{"compound": "Mo2C (molybdenum hemicarbide)", "space_group": "Pbcn, No. 60", "system": "boron diffusing interstitially, transition state (highest barrier) for (010) in-plane diffusion, B surrounded by 1 C, host C off its lattice positions", "method": "r²SCAN", "Bader charge of B [e]": -0.42, "Bader volume of B [Å³]": 7.6}
{"compound": "Pd2Si", "space_group": "P-62m", "system": "interstitial B, another low site, B next to 6 Pd and 2 Si, host Si displaced off the lattice sites, 1.06 Å from the nearest ideal Si site", "method": "r²SCAN", "Bader charge of B [e]": 0.04, "Bader volume of B [Å³]": 7.9}
{"compound": "c-boron nitride", "system": "Mg_B-Si_B associate, charge state 0", "method": "r²SCAN", "Bader charge of B (mean over 6 atoms 3.4 Å from the defect's centre) [e]": 2.20, "Bader charge of B (one atom 3.8 Å from the defect's centre) [e]": 2.20, "Bader charge of B (one atom 3.9 Å from the defect's centre) [e]": 2.20}
{"compound": "B on W's site in amorphous Ru46W28N26", "system": "mean over sites", "method": "r²SCAN", "remark": "a learned potential made the glass", "Bader charge of B [e]": 1.43, "Bader volume of B [Å³]": 4.6, "magnetic moment of B [μB]": 0, "distance from B to its nearest atom [Å]": 1.46}
{"compound": "B1 magnesium monoxide", "system": "B_Mg-Ga_Mg associate, charge +2, atom: B with 3 O at 1.41 Å and 3 Mg at 2.44 Å, part of the defect", "method": "r²SCAN", "Bader charge of B (ground state) [e]": 2.36}